First-principles data

Task: estimate the scalar-relativistic r2SCAN result for an isolated neutral Fe–Mo atom pair (lowest electronic state found, head-on collision, by centre-of-mass energy) (remark: not checked against measurements).
Answer: internuclear separation at closest approach for E = 1000 eV 0.596 angstrom and internuclear separation at closest approach for E = 3000 eV 0.4159 angstrom